DFT results

Crystal & System & Method & Remark & E − E$_{perovskite}$ [meV per formula unit] \\
\hline
CaHfO$_{3}$ in the hexagonal 4H structure & stress-free & DFT (PBEsol) & not checked against measurements; the 4H hexagonal cell's phonons weren't tested & 528.0 \\